Computed values

Task: estimate the PET-OMAD-S (machine-learned potential) result for vacancy-ordered double perovskite Rb₂SnBr₆ (Fm3̄m, no. 225).
Answer: volume 33.3 Å³ per atom

Q: What does DFT (PBEsol) give for LiGa₃ (Pm3̄m, no. 221)?
A: The volume is 15.9 Å³ per atom.